Computed values

We ran DFT (r2SCAN) on Hf2S (P6_3/mmc) (-1.5% biaxial strain in the (0001) plane) (remark: doubtful) and found that its D(E) averaged from about 0.2 eV below to about 0.2 eV above E_F is 0.466 states/eV per atom.
We ran DFT (r2SCAN) on V2MoCu (Fm-3m) and found that its room-temperature resistivity is 54 uOhm cm.
We ran RPA@r²SCAN on GaAlY2O4S2 (I4mm) and found that its alloy formation enthalpy from the P4mm parent compounds YAlO2S and YGaO2S is 2.439 meV/atom.
When Cu2Pd (C2/m) (at 4 GPa) is calculated with EAM (force field), the volume per atom is 13 A^3/atom.
When Zn2BeS3 (Imm2) (at 9 GPa) is calculated with r²SCAN+D3(BJ)-ATM, the theoretical energy band gap is 3.3 eV.
When Zr2CO (R-3m) (+0.5% uniaxial strain along [0001]) is calculated with DFT-PBEsol, the volume per atom is 12 A^3/atom.
We ran MACE-MPA-0 (machine-learned potential) on ZnSn2PbSe4 (Cm) and found that its θ_D from the mean sound velocity is 153.3 K.
When Al4N2AsSb (Pmm2) is calculated with DFT (LDA), the theoretical energy band gap is 0.0 eV.